First-principles data

Task: estimate the harmonic transition-state theory on rev-vdW-DF2 result for the reaction B2* → 2 B* on Mo(110) (remark: this method missed its lab check on barriers; the saddle has no imaginary mode on a rigid slab).
Answer: log10 kf(200 °C) in s⁻¹ 8.1, log10 kf(300 °C) in s⁻¹ 9.0, log10 kf(400 °C) in s⁻¹ 9.7 and log10 of the reverse rate constant in s⁻¹ at 300 °C, per site at unit coverages 11.2

Task: estimate the harmonic transition-state theory on optB88-vdW//rev-vdW-DF2 result for the reaction Rh(MeCp)(chd)* + O* → Rh(cyclo[C(CH2)CHCHCHCH])(chd)* + OH* on Rh(111) (chd: 1,3-cyclohexadiene) (remark: the same calculation in rev-vdW-DF2 missed its lab check on barriers).
Answer: log10 of the forward rate constant in site⁻¹ s⁻¹ at 200 °C and unit coverages 1.5, log10 of the forward rate constant in site⁻¹ s⁻¹ at 300 °C and unit coverages 3.4, log10 of the forward rate constant in site⁻¹ s⁻¹ at 400 °C and unit coverages 4.8 and log10 of the reverse rate constant in s⁻¹ at 300 °C, per site at unit coverages -12.1

Q: What does harmonic transition-state theory on RPBE//rev-vdW-DF2 give for the bond scission of adsorbed CH3CO that gives CH2CO* and H* on ruthenium (10-15)?
A: The log10 kf(200 °C) in s⁻¹ is 6.3, the log10 kf(300 °C) in s⁻¹ is 7.4, the log10 kf(400 °C) in s⁻¹ is 8.1 and the log10 of the reverse rate constant in s⁻¹ at 300 °C, per site at unit coverages is 7.2.

Task: estimate the harmonic transition-state theory on optB88-vdW//rev-vdW-DF2 result for the surface reaction cyclo[C(CH3)(NCH3)N(CH3)SiH](ads) → cyclo[C(CH3)(NCH3)N(CH3)Si](ads) + H(ads) on Ir(111) (remark: the same calculation in rev-vdW-DF2 missed its lab check on barriers; a bond is so stretched that an adsorbate may be little more than its pieces).
Answer: log10 kf(200 °C) in s⁻¹ 8.4, log10 kf(300 °C) in s⁻¹ 9.2 and log10 kf(400 °C) in s⁻¹ 9.9